First-principles data

BaPbH6 (space group R-3m), (11-20) surface, 7.2 Å film | WC | electron affinity 4.24 eV
Sb2Cl3I3 (space group P31m), sheet, 2 layers | rSCAN (remark: doubtful) | electron affinity 5.20 eV
Bi2Te3 (space group R-3m, No. 166), 2D slab, N = 3 layers | r2SCAN+D3(BJ) | electron affinity 4.38 eV [observed: Bi2Te3 (R-3m): electron affinity 5.2 eV]
γ-SnF2 (space group P41212), (001) surface, 10.2 Å film | DFT-PBEsol | electron affinity 2.64 eV
rock-salt PbS (110) surface, 8.5 Å slab | DFT-HSE06 | electron affinity 3.02 eV [observed: PbS (Fm-3m): electron affinity 4.6 eV (300 K)]
Al2CaSi2 (11-20) surface (space group P-3m1, No. 164), 4.1 Å slab | DFT-PBEsol | electron affinity 3.70 eV
HgZnTe2 (space group R3m), (11-20) surface, 6.7 Å film | DFT-PBE | electron affinity 3.81 eV
VF4 (space group P21/c, No. 14), 2D slab, N = 2 layers | DFT (LDA) | electron affinity 7.38 eV
AlSb (110) surface (space group F-43m, No. 216), 8.7 Å slab | TPSS | electron affinity 4.17 eV [observed: electron affinity 3.65 eV (single crystal, (110) face, photoelectric threshold minus gap)]
InGaN2 (space group R3m), (11-20) surface, 6.8 Å film | DFT-PBE | electron affinity 4.55 eV
rhombohedral BiAlO3 (space group R3c), (11-20) surface, 5.4 Å film | PBE+D3(BJ) | electron affinity 2.66 eV
PNbS4 (space group I-4), (100) surface, 5.6 Å film | DFT-r2SCAN (remark: doubtful: the cells may differ in a second way, such as a distortion that only some of them made, so their differences needn't come from the stated change) | electron affinity 4.79 eV
Ga3Sb2P (010) surface (space group Imm2, No. 44), 12.5 Å slab | PBE+D3(BJ) | electron affinity 4.22 eV
Ga2AlIn3N6 (10-10) surface (space group P31m, No. 157), 15.2 Å slab | DFT-r2SCAN | electron affinity 4.45 eV
CrNbO4 (space group I-4m2), (100) surface, 3.9 Å film | DFT-PBEsol | electron affinity 4.62 eV
Al2BN3 (100) surface (space group Cmc21, No. 36), 4.5 Å slab | DFT-PBE | electron affinity 2.78 eV